Computed values

crystal; case; method; remark; result
amorphous TiO2 with 4.1 OH/nm²; "reaction [C4H9S]* + Ru(tmm)(CO)3 → [C4H9S]Ru(tmm)(CO)2* + CO (Ru(tmm)(CO)3 = tricarbonyl(trimethylenemethane)ruthenium) at a full inhibitor layer of butanethiol (bound by BuSH + OH* → C4H9S* + H2O; 2.7 per nm²), less one molecule per cell,, supercell area 1.46 nm², p_gas = 10 Pa"; transition-state theory on rev-vdW-DF2//r2SCAN+rVV10; "not checked against measurements; from a constrained structure, not a true saddle; one patch of a glass that a learned potential made; with estimated vibrations"; "Arrhenius activation energy of the surface reaction starting from the adsorbed state at 250 °C 0.89 eV; common logarithm of the forward reaction rate coefficient (per second, from the adsorbed state) at 250 °C 4.6; log10 of the reverse rate constant in s⁻¹ at 250 °C 10.7; base-10 logarithm of the reactive sticking coefficient, 250 °C -9.0"
amorphous Al2O3 with 7.2 OH/nm²; "reaction [C4H10O3P]* + Mo(cht)(CO)3 → [C4H10O3P]Mo(cht)(CO)2* + CO (Mo(cht)(CO)3 = tricarbonyl(cycloheptatriene)molybdenum) at a full inhibitor layer of butylphosphonic acid (bound by BuPO3H2 + OH* → PC4H10O3* + H2O; 5.4 per nm²), less one molecule per cell,, supercell area 1.11 nm², p_gas = 10 Pa"; transition-state theory on ωB97M-V//r2SCAN+rVV10; "not checked against measurements; an unconfirmed saddle; one patch of a glass that a learned potential made; the reference layer relaxed to a lower form; the slab has a lower form; with estimated vibrations"; "Arrhenius activation energy of the surface reaction starting from the adsorbed state at 250 °C 2.04 eV; common logarithm of the forward reaction rate coefficient (per second, from the adsorbed state) at 250 °C -7.8; log10 of the reverse rate constant in s⁻¹ at 250 °C 9.4; base-10 logarithm of the reactive sticking coefficient, 250 °C -18.5"
bare Ru(0001); "reaction [C4H7O]* + Ru(PhEt)(Et-chd) → [C4H7O]Ru(PhEt)* + Et-chd (Ru(PhEt)(Et-chd) = (1-ethyl-1,4-cyclohexadiene)(ethylbenzene)ruthenium) at a full inhibitor layer of butanal (bound by butanal → C4H7O* + ½ H2; 3.8 per nm²), 1.57 nm² cell, gas at 10 Pa"; transition-state theory on r2SCAN+rVV10; "not checked against measurements; from a constrained structure, not a true saddle; with estimated vibrations"; "Arrhenius activation energy of the surface reaction starting from the adsorbed state at 250 °C 2.10 eV; base-10 logarithm of the Arrhenius A factor for reaction from the adsorbed precursor state in s⁻¹ at 250 °C 15.0; common logarithm of the forward reaction rate coefficient (per second, from the adsorbed state) at 250 °C -5.2; base-10 logarithm of the reactive sticking coefficient, 250 °C -16.6"
amorphous Si2N2O surface model with NH2, OH and NH groups at respective areal densities of 1.7, 3.4 and 3.4 nm⁻²; reaction O-H* + SnCl4 → O-SnCl3* + HCl, supercell area 1.18 nm², p_gas = 10 Pa; transition-state theory on rev-vdW-DF2//r2SCAN+rVV10; "this method missed its lab check on sticking probabilities; its edge-sharing tetrahedra may be unusually reactive; one patch of a glass that a learned potential made; the slab has a lower form; with estimated vibrations"; "Arrhenius activation energy of the surface reaction starting from the adsorbed state at 250 °C 0.75 eV; common logarithm of the forward reaction rate coefficient (per second, from the adsorbed state) at 250 °C 5.2; log10 of the reverse rate constant in s⁻¹ at 250 °C 11.8; base-10 logarithm of the reactive sticking coefficient, 250 °C -3.7"